Within r2SCAN, Ba2RhVO6 [Fm-3m, #225] is found to have a ΔHf of -2.5 eV per atom.

Within PET-OMAD-S+D3(BJ) (machine-learned potential), LuHBr2 [P63/mmc, #194] is found to have a ΔHf of -1.6 eV per atom.

ordered MgZn2Sb0.5As1.5 [Cm, #8] was studied in PBEsol, where its ΔHf equals -0.2 eV per atom.

Within PBEsol, BaPdO3 [P63mc, #186] is found to have a ΔHf of -1.6 eV per atom.

Within SevenNet-0 (machine-learned potential), HfTi5Mo2Ga4 [C2/m] is found to have a ΔHf of -0.4 eV per atom.

Within SevenNet-0 (machine-learned potential), CsScS2O8 [P-3m1] is found to have a ΔHf of -2.1 eV per atom. Experimentally, CsScS2O8 (trigonal, anhydrous alum type, P321) has a formation enthalpy of -619.4 kcal/mol, or -2.238 eV/atom (298 K, solution calorimetry).

Li2CdSnTe3Se [Cm, #8] was studied in r2SCAN, where its ΔHf equals -0.7 eV per atom.

PtNi2Si4 [R-3m, #166] was studied in PBEsol, where its ΔHf equals -0.6 eV per atom.

Within TM, Zr3Ti3AgIn [R3, #146] is found to have a ΔHf of -0.1 eV per atom.

Within MS2, MgZrIrCu [F-43m, #216] (remark: doubtful: it includes the strain energy of another functional's geometry) is found to have a ΔHf of -0.4 eV per atom.

Within PBEsol, Zr2ScFe3Pt6 [C2/m, #12] is found to have a ΔHf of -0.8 eV per atom.

Within MACE-MPA-0 (machine-learned potential), TaNb2C2 [R-3m, #166] is found to have a ΔHf of -0.6 eV per atom.

ordered In0.5Ga0.5P0.5Sb0.5 [P3m1, #156] was studied in r²SCAN+D3(BJ), where its ΔHf equals -0.3 eV per atom.

Within PET-MAD-S 1.6 (machine-learned potential), LaAuZnAl2 [I-4m2] is found to have a ΔHf of -0.6 eV per atom.

Y3Pd2Al [P4/mmm, #123] was studied in r²SCAN+SOC, where its ΔHf equals -0.8 eV per atom.

V2TaIr [P42/mmc, #131] was studied in r²SCAN+rVV10+SOC, where its ΔHf equals -0.5 eV per atom.

Within RPA@PBEsol, CoNi3Cu2 [P2/m, #10] (remark: doubtful: it includes the strain energy of another functional's geometry) is found to have a ΔHf of 0.0 eV per atom.

PbCdSe2 [Pmc21] was studied in PET-OMat-S (machine-learned potential), where its ΔHf equals -0.5 eV per atom.

Within r2SCAN, Hf3ZrCN3 [Immm, #71] is found to have a ΔHf of -1.8 eV per atom.

CrIr3 [P2/m, #10] was studied in optB88-vdW (remark: not the ground state; doubtful: it includes the strain energy of another functional's geometry), where its ΔHf equals -0.1 eV per atom.

Ti2Ru3Al [P4/mmm] was studied in PBEsol, where its ΔHf equals -0.8 eV per atom.

Within PET-OMat-S+D3(BJ) (machine-learned potential), GaPSe4 [P-42c] (remark: doubtful: it relaxed to a cell whose proportions differ from the given one's by over 8%) is found to have a ΔHf of -0.2 eV per atom.

Within HSE06, ordered Ba0.5Sr0.5In2O4 [P-31m, #162] is found to have a ΔHf of -1.8 eV per atom.

Ba2SrSi6 [R-3] was studied in HSE06 (remark: doubtful: it includes the strain energy of another functional's geometry), where its ΔHf equals -0.4 eV per atom.